Computed values

Calculations on the reaction Ru(cymene)(chd·H)* + H2 → Ru(chd·H)(H2)* + cymene (with further changes of bonds) on methylated amorphous SiO2 (a model of SiOCH), with 2.8 Si-CH3 and 1.4 OH per nm², carrying the product of O-H* + Ru(cymene)(chd) → O-Ru(cymene)(chd·H)* (1.45 nm² cell, gas at 10 Pa) with transition-state theory on rev-vdW-DF2//r2SCAN+rVV10 (remark: not checked against measurements; a lower path may exist; one patch of a glass that a learned potential made; the slab may have a lower form; with estimated vibrations) yield a log10 of the rate constant of the reaction from the adsorbed state in s⁻¹ (250 °C) of -1.6.